compound & case & functional & remark & result \\
\hline
pristine W(110) & dimethylbis(methylcyclopentadienyl)hafnium adsorbed on a full inhibitor layer of butanethiol (bound by BuSH → C4H9S* + ½ H2; 6.1 per nm²), 1.48 nm² cell & r2SCAN+rVV10 & not checked against measurements & molecular adsorption energy (negative if bound) -0.51 eV \\
bare Cu(110) & reaction Ru(EtCp)2 → C14H17Ru* + H* (by C-H scission; Ru(EtCp)2 = bis(ethylcyclopentadienyl)ruthenium), 1.08 nm² cell, gas at 10 Pa & transition-state theory on optB88-vdW//r2SCAN+rVV10 & r2SCAN+rVV10 missed its lab check on sticking probabilities & log10 of the reverse rate constant in s⁻¹ (250 °C) 4.3; log10 of the reaction probability per collision (250 °C) -2.9 \\
Si₀.₅Ge₀.₅(100) terminated with OH on the Si atom and H on the Ge atom of every dimer, on alternate sides of the row & reaction Ge-H* + RuO4 → Ge-(RuO4·H)*, 1.22 nm² cell, gas at 10 Pa & transition-state theory on rev-vdW-DF2//r2SCAN+rVV10 & this method missed its lab check on sticking probabilities; a lower, reacted state exists; an electron probably moves on adsorption; its electronic state is in doubt; one random arrangement of the alloy & Arrhenius activation energy of the reaction from the adsorbed state (250 °C) 0.03 eV; log10 of the rate constant of the reaction from the adsorbed state in s⁻¹ (250 °C) 11.7 \\
bare TiN(100) surface & full inhibitor layer of pinacolborane (bound by HBpin → HBpin*), 1.78 nm² cell, 2.2 molecules per nm² & RPBE//r2SCAN+rVV10 & r2SCAN+rVV10 missed its lab check on layers' densities and losses; its electronic state is in doubt & mean reaction energy per molecule 0.30 eV \\
pristine Rh(111) & reaction C4H9S* → C4H9* + S* at a full inhibitor layer of butanethiol (bound by BuSH → C4H9S* + ½ H2; 7.0 per nm²), 0.99 nm² cell & RPBE//r2SCAN+rVV10 & r2SCAN+rVV10 missed its lab check on layers' densities and losses; a lower path may exist; its electronic state is in doubt; r2SCAN+rVV10's magnetism here may be an artefact & activation barrier 1.58 eV \\
α-cristobalite SiO₂(101) with a surface Si-H density of 4.9 nm⁻² & reaction Si-H* + Mo(PhEt)2 → Si-Mo(PhEt)(PhEt·H)* (Mo(PhEt)2 = bis(ethylbenzene)molybdenum), 1.63 nm² cell, gas at 10 Pa & transition-state theory on HSE06-D3(BJ)//r2SCAN+rVV10 & r2SCAN+rVV10 missed its lab check on sticking probabilities; a lower path may exist; the path runs on past a lower product; the saddle may be that of another motion; with estimated vibrations & log10 of the reverse rate constant in s⁻¹ (250 °C) 7.6 \\
pristine Ru(0001) & H2 adsorbed on a full inhibitor layer of diethyl sulfide (bound by Et2S → C2H5S* + C2H5*; 2.5 per nm²), 1.57 nm² cell, gas at 10 Pa & transition-state theory on rev-vdW-DF2//r2SCAN+rVV10 & r2SCAN+rVV10 missed its lab check on layers' densities and losses; a bond of the adsorbed molecule is much longer than in the gas; the reference surface relaxed to a lower form & log10 of the equilibrium fractional coverage by the intact molecule, ignoring reactions (250 °C) -5.9 \\
amorphous HfO₂ with 6.7 OH per 100 Å² of surface & reaction [C3H7O]* + HfCl4 → Cl* + [C3H7O]HfCl3 at a full inhibitor layer of isopropanol (bound by iPrOH + OH* → C3H7O* + H2O; 5.0 per nm²), 1.19 nm² cell, gas at 10 Pa & transition-state theory on optB88-vdW//r2SCAN+rVV10 & not checked against measurements; from a constrained structure, not a true saddle; one patch of a glass that a learned potential made; other bonds change too; the top may be a constrained point on the way into the layer; with estimated vibrations & Arrhenius activation energy of the reaction from the adsorbed state (250 °C) 1.04 eV; log10 of the rate constant of the reaction from the adsorbed state in s⁻¹ (250 °C) 1.6; log10 of the reverse rate constant in s⁻¹ (250 °C) 1.3; log10 of the reaction probability per collision (250 °C) -10.1 \\
amorphous Al₂O₃ with 7.2 OH per 100 Å² of surface & reaction O-H* + ZnEt2 → O-ZnEt* + C2H6 (ZnEt2 = diethylzinc) at a full inhibitor layer of aniline (bound by aniline + OH* → C6H6N* + H2O; 4.5 per nm²), less one molecule per cell,, 1.11 nm² cell & ωB97M-V//r2SCAN+rVV10 & not checked against measurements; crowded by its periodic images; one patch of a glass that a learned potential made; the slab has a lower form & activation barrier (from the adsorbed state) 0.92 eV \\
pristine Co(0001) & tetrakis(ethylmethylamido)hafnium adsorbed, 1.47 nm² cell & transition-state theory on optB88-vdW//r2SCAN+rVV10 & not checked against measurements & Arrhenius activation energy of molecular desorption (250 °C) 2.20 eV; log10 of the rate constant of molecular desorption in s⁻¹ (150 °C) -2.7; log10 of the rate constant of molecular desorption in s⁻¹ (250 °C) 2.4; log10 of the rate constant of molecular desorption in s⁻¹ (350 °C) 5.7; log10 of the rate constant of molecular desorption in s⁻¹ (450 °C) 8.2 \\